{"formula": "BaPtPdIn2", "sg": "P4/nmm", "xc": "GGA-PBEsol", "volume [Å³/atom]": 23.9}
{"formula": "Fe1 Mn2 Ni1", "sg": "I-4m2", "xc": "SevenNet-l3i5 (machine-learned potential)", "remark": "doubtful: it relaxed to a cell whose proportions differ from the given one's by over 8%", "volume [Å³/atom]": 11.2}
{"formula": "NaLiBe2Sb2", "sg": "P4mm", "xc": "HSE06", "volume [Å³/atom]": 20.6}
{"formula": "Ag1 Au1 Ba4 F2 O4", "sg": "C2/m", "xc": "r²SCAN", "volume [Å³/atom]": 22.5}
{"formula": "Fe2 Ni1 Pd2 Pt5", "sg": "P1", "xc": "r²SCAN", "volume [Å³/atom]": 14.3}
{"formula": "O2 Pb1 S2 Sr1 Zn2", "sg": "P3m1", "xc": "r2SCAN+rVV10", "volume [Å³/atom]": 19.1}
{"formula": "Pt3 Se1 Te5", "sg": "P31m", "xc": "PET-OMAD-S (machine-learned potential)", "volume [Å³/atom]": 23.8}
{"formula": "Ag4 Ba1", "sg": "Fmmm", "xc": "MACE-MPA-0 (machine-learned potential)", "volume [Å³/atom]": 26.1}